Calculated properties

AlH(CH3)2* → AlH(CH3)* + CH3* over NiAl(110) terminated by Al and Ni, iPr-amd precoverage 1.2 nm⁻², 1.64 nm² cell, iPr-amd: N,N'-diisopropylacetamidinate | r²SCAN+rVV10//rev-vdW-DF2 (remark: the same calculation in rev-vdW-DF2 missed its lab check on clean surfaces' barriers; the clean surface's cell may differ in width) | transition-state destabilization relative to the clean surface, both energies referenced to the gas (positive = less stable): 0.18 eV